First-principles data

Zn2Au2ZrSc (P-3m1) by r2SCAN meta-GGA → L* value 78, a* 1, b* (CIELAB color) 0.00, CIELAB chroma C* 1